DFT results

At the PET-OMat-S (machine-learned potential) level, Ti<sub>3</sub>Hf<sub>3</sub>Ge<sub>2</sub>Si [P-62m, no. 189] shows a modulus of rigidity (Hill average) of 75.91 GPa, a VRH Young's modulus of 192.0 GPa, a C11 of 229.8 GPa, a C12 of 89.50 GPa, a C13 of 96.26 GPa and a C33 of 200.7 GPa.